DFT results

r2SCAN run on Ag3Ba2Sn4Zn (P-4m2) finished: dNN(Ag–Sn) = 2.78 Å, dNN(Zn–Sn) = 2.80 Å, dNN(Ba–Sn) = 3.63 Å